First-principles data

WC predicts that an yttrium-for-calcium substitution in CaC₂N₂S₂ [#15] (12.5% Y substitution) has a net spin magnetic moment per cell of 1 μB and a highest spin moment of any atom of 0.129 μB.
HISS predicts that a neutral Mn-on-W antisite in Mn2FeWO6 [R3] (40-atom cell) has a net spin magnetic moment per cell of 21 μB and a highest spin moment of any atom of 4.393 μB.